aqueous conversion of C4H3O4⁻ (singlet, protonated at carboxyl O) to C4H3O4⁻ (singlet, closed by a hydrogen bond from an acidic OH to another of its oxygens, protonated at carboxyl O), ligand, in any protonation state: maleate by LC-ωPBE-D3(BJ)/SMD//B3LYP-D4 with no outer waters (remark: not checked against measurements) => ΔG°(25 °C) -25.5 kJ mol⁻¹
Pb-doped tetragonal (P42/nmc) ZrO<sub>2</sub> with Pb on 3.12% of cation sites and compensating vacancies on 1.56% of O sites, fully relaxed Zr<sub>31</sub>PbO<sub>63</sub> supercell, one special quasi-random structure by r2SCAN+rVV10 => effective coordination number of lead 5.5, mean bond length of lead atoms 2.382 Å, effective coordination number of zirconium 6.5, mean bond length of zirconium atoms 2.150 Å, effective coordination number of oxygen 3.3, mean bond length of oxygen atoms 2.152 Å
amorphous InGaZnO4 of low density (5.24 g/cm³), In atom (with a share of the trapped electrons; neighbours O at 2.20 and 2.57 Å; nearest metal In at 3.46 Å; 2.91 Å from the defect) at interstitial H (charge -1; as a hydroxyl; nearest metals Zn at 2.4 Å, Zn at 2.4 Å, Ga at 2.6 Å, In at 2.9 Å and In at 3.5 Å) by DFT-r2SCAN (remark: not checked against measurements; a learned potential made the glass; it may ionize in a larger cell; metals trap two of the electrons, and in HSE06 such forms are almost never as stable as charge +1; without the cell's charged background, about 0.2 eV higher per unit of positive charge; with the core hole its sign may differ) => In 1s BE shift (initial state only) vs. mean In BE of the defect-free film -0.16 eV, In 1s binding energy shift in the initial-state approximation, relative to the same atom without the defect -0.29 eV
P42/nmc-phase ZrO<sub>2</sub> with 3.12% O-site vacancies left uncompensated, Zr<sub>32</sub>O<sub>62</sub> cell at its equilibrium lattice parameters by HSE06 on r2SCAN+rVV10 geometries (remark: not checked against measurements) => HOMO energy relative to the polar Pca2_1 phase, anion-aligned 0.49 eV, CBO with respect to the polar Pca21 phase, aligned at the anions 0.17 eV